Calculated properties

With r2SCAN meta-GGA, we obtain for monoclinic CaY₂S₃O (space group Cm) an average distance from the Y site to the atoms in its nearest-neighbour shell of 2.547 angstrom.